compound, symmetry, system, method, density of electronic states g(E) within roughly 0.2 eV on either side of the Fermi level [states/eV per atom]
tetragonal SnScTe, No. 129, at 2 gigapascals, r2SCAN-L, 0.487